Compound, Space group, System, Method, Result
BaAuGa2, -, "(001) slab, slab thickness of about 14 Å, indexed in the ordered cell, Ga atoms nearest the surface replaced with In", MS-B86bl, work function 3.59 eV
monoclinic Hf2ZrTaS8, "Cm, #8", "As(S) defect (site 6 of 8), site fraction 1/16", r2SCAN+D3(BJ), substitution energy 1.92 eV
tetragonal SrCa2Ga2(100) slab, "I4/mmm, #139", 14.5 Å thin film, SCAN+rVV10, work function 2.83 eV
orthorhombic CaIrGaSn, "Cmc21, #36", "Bi(Sn) defect, site fraction 1/8", MS-PBEl, density of states within about 0.4 eV of the Fermi level 0.429 states/eV per atom